Crystal	Symmetry	Case	Theory	Remark	Result
rhombohedral barium scandium oxide Ba$_3$Sc$_4$O$_9$	#166	-	SevenNet-l3i5 (machine-learned potential)	-	bulk modulus K 118 GPa
orthorhombic IrSbS(100) slab	#29	9.0 Å thick film	PBEsol	-	electron affinity 4.8 eV
orthorhombic In$_3$Al$_2$P$_2$As$_3$	#44	-	r²SCAN	-	volume 25 A^3/atom
rhombohedral BaBiO3	R-3	Mo substituting for Bi (site 2 of 2), 1 in 6	HSE06	doubtful: it includes the strain energy of another functional's geometry	substitution energy -4.3 eV
orthorhombic CaH$_2$F$_4$(010) slab	#70	12.6 Å thick film	LDA	-	calculated bandgap energy 6.9 eV
tetragonal cesium silver bromide Cs$_5$AgBr$_4$(110) slab	#139	10.8 Å thick film	PBEsol+D3	-	ionisation energy 3.3 eV
Rb2CrCl4	I4/mmm	(100) surface, 12.4 Å film	PBEsol	-	surface energy σ 0.2 J m⁻²
orthorhombic Mg-Rh-Pt compound Mg$_5$Rh$_2$Pt	#55	neutral antisite Rh on the Pt sublattice (Rh$_{\mathrm{Pt}}$), 32-atom supercell, elemental reference states	rev-vdW-DF2	doubtful: it includes the strain energy of another functional's geometry	ΔE$_f$ 0.8 eV
hexagonal Sc$_3$RuCoAlGa$_3$	#174	-	MACE-MPA-0 (machine-learned potential)	-	bulk modulus K 106 GPa
AgZnPS3O	P1	-	r²SCAN	-	conduction-band effective mass 0.30 m_0
hexagonal Zn-Al compound Zn$_4$Al$_3$(0001) slab	#176	4.6 Å thick film	r²SCAN	-	calculated bandgap energy 0.0 eV
WTi3O8	Immm	(001) surface, 10.0 Å film	r²SCAN	-	surface energy σ 0.7 J m⁻²
monoclinic PbSnSSe	#8	neutral missing Se atom (v$_{\mathrm{Se}}$) (site 2 of 2), 36-atom supercell	HSE06	-	calculated largest energy gap near the Fermi level 0.407 eV; calculated gap between the highest occupied and lowest unoccupied levels 0.407 eV
Ag6Sn5	C2/c	neutral Sn vacancy (site 3 of 3), 44-atom cell	r²SCAN	-	mean outward relaxation of the nearest neighbours around the defect -0.022 Å; largest host-atom relaxation distance 0.333 Å
tetragonal tungsten silicide WSi	#129	-	OFR2	-	density of states N(E) averaged over approximately E$_F$ ± 0.4 eV 0.284 states/eV per atom
9R-BaRuO3	R-3m	Na substituting for Ba (site 2 of 2), 1 in 6	r2SCAN+SOC	-	density of states N(E) averaged over approximately E$_F$ ± 0.4 eV 0.581 states/eV per atom